Calculated properties

Ca$_{2}$La$_{2}$AlGaS$_{8}$ (space group Pm) | PBEsol0 (remark: doubtful: it includes the strain energy of another functional's geometry) | energy of mixing from CaLaAlS4 and CaLaGaS4 in the P21/m structure 0.110 meV/atom